Simulation summary

- ZnTe, nickel on the zinc site (Ni(Zn)): r2SCAN+rVV10 with HSE06 band edges (remark: such peaks were too low in GaN; this method missed its lab check on levels) emission peak if radiative (electron capture at charge 0) 1.01 eV
- the aqueous cleavage of the Si-O bond of Si(OH)2F-OSi(OH)3 (a cluster model of SiO2) by OH⁻, 2 further explicit waters, etchant at 1 mol/L, associative path: DLPNO-CCSD(T)/CBS//B3LYP-D4 plus ωB97M-V/SMD solvation (remark: this method missed its lab check) Gibbs energy of the reactant complex relative to the separated reactants (25 °C) -43.9 kJ/mol, Gibbs energy of the first transition state relative to the separated reactants (Si-O forms and H transfer, 25 °C) -5.1 kJ/mol, Gibbs energy of the intermediate relative to the separated reactants (adduct, 25 °C) -51.2 kJ/mol, Gibbs energy of the second transition state relative to the separated reactants (Si-O breaks, 25 °C) -8.5 kJ/mol, Gibbs energy of the product complex relative to the separated reactants (25 °C) -30.6 kJ/mol